crystal & space group & case & functional & remark & result \\
\hline
trigonal RbCrTeO$_6$ & P312 & at 15 GPa & vdW-DF2 & - & magnetization M 0.11 μB per atom \\
SnCd3Se4 & I4/mmm & - & RPA@r2SCAN & - & formation energy per atom -0.57 eV per atom \\
monoclinic Ge$_2$SnSSe$_2$ & C2 & C2 order with 56% unlike pairs & GGA-PBEsol & doubtful: it relaxed to a cell whose proportions differ from the given one's by over 8% & highest phonon frequency at q = 0 for the cell used in the calculation 213.0 1/cm; energy relative to the Imm2 ordering -4.132 meV per atom \\
orthorhombic Ba$_2$HfSTe$_2$Se & Immm & - & MS-PBEl & - & directionally averaged hole effective mass (harmonic mean) 0.365 m_0 \\